Simulation summary

[PBE0-D3(BJ)/SMD//B3LYP-D4 with no outer waters] aqueous conversion of [Ce(HSO4)(H2O)7]²⁺ (square antiprismatic, doublet, ligand bound by 1 sulfuryl O, protonated at sulfuryl O) to [Ce(HSO4)(H2O)8]²⁺ (tricapped trigonal prismatic, doublet, ligand bound by 1 sulfuryl O, protonated at sulfuryl O), balanced by liquid water; ligand, in any protonation state: sulfate (remark: not checked against measurements): standard-state Gibbs free energy change (25 °C) = 6.1 kJ mol⁻¹
[ωB97M-V//r²SCAN+rVV10] SiO₂(101) surface (α-cristobalite) bearing 4.9 OH/nm² as single silanols, reaction O-SiH2(NEt2)* + H → O-SiH(NEt2)* + H2 (hydrogen abstraction by a radical; following O-H* + SiH2(NEt2)2 → O-SiH2(NEt2)* + HNEt2; the grafted Si is bonded to one O of the surface), surface cell area 1.63 nm² (remark: not checked against measurements): adsorption energy of the reactant before it reacts (negative values mean binding) = 0.06 eV, reaction energy after desorption of the gaseous product, relative to the separated reactants = -0.44 eV, reaction energy excluding product desorption (separated reactants to adsorbed products) = -0.49 eV, desorption energy of the gas-phase product = 0.06 eV
[B2GP-PLYP-D3(BJ)//ωB97X-D3(BJ)] electron-impact ion-pair formation of Nb⁺ and Br⁻ from gas-phase NbBr (remark: not checked against measurements; an atom's spin-orbit lowering may be too small): 0 K thermochemical threshold energy = 7.44 eV
[r²SCAN] ZnInGaO₄ (R3m), Zr atom occupying a Ga lattice site (ZrGa), ordered host, defect in charge state +1: Zr self-force constant along the softest principal axis = 23.8 eV/Å², on-site force constant of Zr along the intermediate principal axis = 31.2 eV/Å², largest eigenvalue of the on-site force-constant matrix of Zr = 31.2 eV/Å²
[PW6B95-D3(BJ)//ωB97X-D3(BJ)] Pt(C₂H₅)(acac) + Zn(C₂H₅)(acac) product channel of the gas-phase Pt(acac)2 + Zn(C₂H₅)₂ reaction, acac: acetylacetonate (remark: not checked against measurements): ΔH‡ (298 K, singlet path, vs. separated reactants) = 77.1 kJ mol⁻¹
[ωB97X-D3(BJ)] gaseous AlFCl2, name: dichlorofluoroaluminium: harmonic wavenumber of normal mode 1 of 6 in order of increasing frequency = 151 cm^-1, harmonic wavenumber of normal mode 2 of 6 in order of increasing frequency = 201 cm^-1, harmonic wavenumber of normal mode 3 of 6 in order of increasing frequency = 235 cm^-1, harmonic wavenumber of normal mode 4 of 6 in order of increasing frequency = 446 cm^-1, harmonic wavenumber of normal mode 5 of 6 in order of increasing frequency = 646 cm^-1, harmonic wavenumber of normal mode 6 of 6 in order of increasing frequency = 889 cm^-1
[harmonic transition-state theory on RPBE//rev-vdW-DF2] Ti(CH₃)Cl₃* dissociation into Ti(CH₃)Cl₂* and Cl* on the Si-terminated C49-TiSi₂(021) surface (a < c < b) (remark: DFT didn't follow the whole path; the reactant is unbound in this method, so this means little): lg(k_fwd/s⁻¹) at 200 °C = 8.4, lg(k_fwd/s⁻¹) at 300 °C = 9.1, lg(k_fwd/s⁻¹) at 400 °C = 9.5
[r²SCAN on HSE06 geometries] HfSiO4 (I41/amd), P on Si's site, charge 0, spin 1/2, about C2 symmetry, nucleus: O with 1 P at 1.68 Å and 2 Hf at 2.12 to 2.17 Å, 1.68 Å from the atom with the most spin, mean of 2 alike (remark: this charge is never the stable one; in a test radical the isotropic part was over 25% off the all-electron value): ¹⁷O isotropic hyperfine coupling constant = -154 MHz, anisotropic ¹⁷O hyperfine coupling constant b (A∥ = a + 2b) = -27.2 MHz